Calculated properties

crystal & symmetry & system & functional & remark & lattice thermal conductivity at 300 K (perpendicular to c) [W/(m K)] & lattice thermal conductivity at 300 K (along c) [W/(m K)] \\
\hline
4H-SiC & #186 & substitutional Au impurity at the Si site (Au_Si), 4H phase, Si h-site, charge q = 0, 3 unpaired spins, defect density 1e20 cm⁻³ & r²SCAN + T-matrix and Boltzmann transport & this method missed its lab check; leaves out scattering by the defect's spin or reorientation & 144 & 127 \\